Simulation summary

We ran GGA-PBEsol on TiHfCN (space group P4/mmm) (+1% biaxial strain in the (001) plane) and found that its lowest optical phonon at the zone centre (negative if imaginary) is 222.3 cm⁻¹.
When ordered Cd$_{0.5}$Hg$_{0.5}$S$_{0.5}$Se$_{0.5}$ (space group P3m1) (-3% biaxial strain in the (0001) plane, other dimensions held) is calculated with PET-OMAD-S (machine-learned potential), the lowest optical phonon at the zone centre (negative if imaginary) is 16.98 cm⁻¹.
We ran GGA-PBEsol on NbP (space group I4$_{1}$md) (+3% uniaxial strain along [001], other dimensions held) and found that its lowest optical phonon at the zone centre (negative if imaginary) is 177.6 cm⁻¹.
When Mg6LuHf (space group P-6m2) is calculated with GGA-PBE (remark: doubtful), the lowest optical phonon at the zone centre (negative if imaginary) is -293.3 cm⁻¹.
When B2 TiZn (space group Pm$\bar{3}$m) (+1.6% biaxial strain in the (001) plane) is calculated with GGA-PBEsol, the lowest optical phonon at the zone centre (negative if imaginary) is 229.0 cm⁻¹.
When ordered In$_{0.75}$Ga$_{0.25}$Sb$_{0.5}$As$_{0.5}$ (space group P$\bar{4}$m2) is calculated with PET-OMAD-S (machine-learned potential), the lowest optical phonon at the zone centre (negative if imaginary) is 27.53 cm⁻¹.
When LiCaSn (space group P$\bar{6}$m2) is calculated with WC, the lowest optical phonon at the zone centre (negative if imaginary) is 65.86 cm⁻¹.
We ran GGA-PBEsol on CdInAlO$_{4}$ (space group R3m) (+0.75% biaxial strain in the (0001) plane) and found that its lowest optical phonon at the zone centre (negative if imaginary) is 69.07 cm⁻¹.
We ran MACE-MPA-0 (machine-learned potential) on LiIrAl$_{2}$ (space group Fm$\bar{3}$m) and found that its lowest optical phonon at the zone centre (negative if imaginary) is 193.2 cm⁻¹.
When InGaSSe (space group Cm) is calculated with PBE+D3(BJ), the lowest optical phonon at the zone centre (negative if imaginary) is 75.04 cm⁻¹.
We ran MACE-MPA-0 (machine-learned potential) on TbInAs (space group P$\bar{6}$m2) and found that its lowest optical phonon at the zone centre (negative if imaginary) is -30.19 cm⁻¹.
We ran GGA-PBEsol on ordered Si$_{0.5}$Ge$_{0.5}$ (space group Pmma) (-2.4% uniaxial strain along [001], other dimensions held) and found that its lowest optical phonon at the zone centre (negative if imaginary) is 87.54 cm⁻¹.